We ran GGA-PBE on chalcopyrite copper indium diselenide (-2% [001] uniaxial strain) and found that its lowest optical phonon at the zone centre (negative if imaginary) is 55.77 cm⁻¹.

We ran PBE+D3(BJ) on Cu₂WS₄ (copper tungsten sulfide) [P4̄2m, #111] ((001) plane strained biaxially by -1.5%) and found that its lowest optical phonon at the zone centre (negative if imaginary) is 89.59 cm⁻¹ and its mean electronic relative permittivity is 6.540.

When KMgYN2 [P-4m2] is calculated with LDA (remark: doubtful), the lowest optical phonon at the zone centre (negative if imaginary) is 56.09 cm⁻¹.

We ran r²SCAN on NiAs-type NiBi [P63/mmc] and found that its lowest optical phonon at the zone centre (negative if imaginary) is 92.84 cm⁻¹.